Computed values

We ran r2SCAN meta-GGA on the Σ77 (645)[11-2] symmetric tilt grain boundary in bcc W and found that its shortest W-W distance is 2.43 Å.